Cs2H2SeS (space group Pm, monoclinic) by r²SCAN+D3(BJ)-ATM (remark: doubtful: it includes the strain energy of another functional's geometry) => excess enthalpy over a mechanical mixture of P21/m CsHS and P21/m CsHSe 3.047 meV per atom